[r²SCAN+rVV10] bare W(110), reaction TaCl5 → TaCl4* + Cl* at a full inhibitor layer of butanethiol (bound by BuSH → C4H9S* + ½ H2; 6.1 per nm²), 1.48 nm² cell (remark: not checked against measurements; a higher saddle may lie on the way; an unconfirmed saddle; the inhibitors move aside, over an unknown barrier): transition-state energy (relative to the separated reactants) = 2.13 eV, activation barrier (from the adsorbed state) = 2.81 eV
[rev-vdW-DF2//r²SCAN+rVV10] clean TiN(100) surface, reaction C4H10O3P* + H2O → BuPO3H2 + OH* at a full inhibitor layer of butylphosphonic acid (bound by BuPO3H2 → PC4H10O3* + ½ H2; 5.6 per nm²), 1.78 nm² supercell (remark: r2SCAN+rVV10 missed its lab check on layers' densities and losses; a higher saddle may lie on the way): transition-state energy (relative to the separated reactants) = 1.63 eV